Calculated properties

orthorhombic sodium oxide (Na2O) (#62), +3% uniaxial strain along [100], other dimensions held by r2SCAN -> strain-induced change in total energy 3.565 meV/atom, applied uniaxial stress (σ > 0 for tension) 2.883 GPa
orthorhombic InGa2As2Sb (#44), +1% biaxial strain in the (001) plane by LDA -> strain-induced change in total energy 1.462 meV/atom, average in-plane stress (tensile positive) 0.906 GPa
B11 TiAg, +1.6% biaxial strain in the (110) plane, other dimensions held by EAM (force field) -> strain-induced change in total energy 5.297 meV/atom, average in-plane stress (tensile positive) 2.822 GPa
InGa3Sb4 (P3m1), +1.5% biaxial strain in the (0001) plane by PET-OMat-S (machine-learned potential) -> strain-induced change in total energy 3.990 meV/atom, average in-plane stress (tensile positive) 1.317 GPa
orthorhombic Nb2AsP (#44), +1.5% shear strain between [010] and [100] by PET-OMat-S (machine-learned potential) -> strain-induced change in total energy 2.029 meV/atom, stress in shear 2.492 GPa
Ta2Nb2AsBi3 (C2), -1% biaxial strain in the (001) plane by LDA (remark: doubtful) -> strain-induced change in total energy 4.535 meV/atom
rhombohedral GeSi4 (#160), +3.38% shear strain between [11-20] and [1-100] by PBEsol -> strain-induced change in total energy 4.653 meV/atom, stress in shear 2.147 GPa
hexagonal indium telluride (InTe) (#194), +1.6% uniaxial strain along [11-20] by PBE+D3(BJ) -> strain-induced change in total energy 1.199 meV/atom, applied uniaxial stress (σ > 0 for tension) 0.673 GPa
stannite-type Cu2ZnGeSe4, +1.5% biaxial strain in the (001) plane by PET-OMAD-S (machine-learned potential) -> strain-induced change in total energy 2.045 meV/atom, average in-plane stress (tensile positive) 1.037 GPa
HfNb2CN2 (P3m1), +2% biaxial strain in the (11-20) plane, other dimensions held by PET-OMat-S (machine-learned potential) -> strain-induced change in total energy 17.01 meV/atom, average in-plane stress (tensile positive) 11.21 GPa
orthorhombic thallium copper tantalum sulfide (TlCu2TaS4) (#40), -1.2% biaxial strain in the (001) plane by CHGNet 0.3.0 (machine-learned potential) -> strain-induced change in total energy 0.535 meV/atom, average in-plane stress (tensile positive) -0.289 GPa
L12 Fe3Pt (#221), +2.4% biaxial strain in the (001) plane by MEAM (force field) -> strain-induced change in total energy 4.671 meV/atom, average in-plane stress (tensile positive) 2.067 GPa
MgZn2O3 (Cm), +2.4% biaxial strain in the (100) plane, other dimensions held by rigid-ion Morse (force field) -> strain-induced change in total energy 12.55 meV/atom, average in-plane stress (tensile positive) 6.730 GPa
orthorhombic TiCuAl4 intermetallic (#38), +1% biaxial strain in the (001) plane by EAM (force field) -> strain-induced change in total energy 0.921 meV/atom, average in-plane stress (tensile positive) 0.882 GPa
3C-SiC (F-43m), -2% biaxial strain in the (111) plane by rSCAN -> strain-induced change in total energy 17.69 meV/atom, average in-plane stress (tensile positive) -13.54 GPa
SnS (Pnma), +1% uniaxial strain along [001] by SevenNet-l3i5 (machine-learned potential) -> strain-induced change in total energy 0.120 meV/atom, applied uniaxial stress (σ > 0 for tension) 0.151 GPa